Computed values

formula  space group  case  method  electronic density of states near the Fermi level (within about 0.4 eV) [states/eV per atom]
tetragonal AuCo2Se4  I41/amd, No. 141  selenium-site tellurium, 1 out of 16  SG4  0.456